PBEsol+SOC gives intermetallic TiFePd2 in I4/mmm a net magnetic moment μ of 0.59 μB per atom.
optPBE-vdW predicts that intermetallic Ta3Co2Mo4 in P-3m1 has a net magnetic moment μ of 0.36 μB per atom.
HSE06 predicts that intermetallic BaMn2Sn2 in I4/mmm has a net magnetic moment μ of 0.00 μB per atom.
PBEsol gives intermetallic HfCoPdIn in F-43m (remark: doubtful) a net magnetic moment μ of 0.17 μB per atom.
vdW-DF-cx gives TiMn2Pt in P4/mmm (spins up-up-down-down) a net magnetic moment μ of 0.00 μB per atom.
r2SCAN predicts that barium yttrium iron oxide (Ba2YFe3O8) in P4/mmm has a net magnetic moment μ of 1.03 μB per atom.
TPSS predicts that intermetallic Co5Cu in P2/m ((010) plane strained biaxially by +3%, remaining dimensions unchanged) has a net magnetic moment μ of 1.41 μB per atom.
LDA+SOC gives intermetallic HfFe5 in F-43m a net magnetic moment μ of 1.54 μB per atom.
SOGGA gives Sr3NiN2O in P4/mmm (cell parameters taken from Ba3NiN2O) a net magnetic moment μ of 0.28 μB per atom.
r2SCAN predicts that ruthenium germanide (RuGe) in P6/mmm (cell parameters taken from FeGe) has a net magnetic moment μ of 0.46 μB per atom.
r2SCAN gives magnesium manganese niobium oxide (MgMn2NbO6) in P1 a net magnetic moment μ of 0.10 μB per atom.
MS-PBEl gives potassium gadolinium oxide (KGdO2) in R-3m a net magnetic moment μ of 1.75 μB per atom.